Calculated properties

Within r²SCAN+rVV10, the AlGaN$_{2}$ (010) [Pmc2$_{1}$]/NiSi (011) [Pnma] interface (remark: this method missed its lab check) is found to have an out-of-plane static permittivity of the film's bulk crystal of 8.62 and a bulk high-frequency dielectric constant of the film material along the film normal of 4.74.